According to RPBE, O diffusion along the Σ9 (111)/(-1-15)[1-10] asymmetric tilt grain boundary in fcc Cu (remark: the same calculation in r2SCAN missed its lab check) has a ΔE_sub of O relative to the most stable O state there of 0.26 eV and an excess energy of O on an interstitial site over the most favorable O configuration there of 0.00 eV.
At the DFT (r2SCAN) level, O diffusion along the coincidence interface of Ru(0001) with Ta-terminated WC-type TaN(0001) (matched at 16:13 surface cells, rotated by 13.9°, TaN strained by 2.2% and 2.2%) (remark: this method missed its lab check; an idealized interface) shows a ΔE_sub of O relative to the most stable O state there of 1.78 eV and an excess energy of O on an interstitial site over the most favorable O configuration there of 0.00 eV.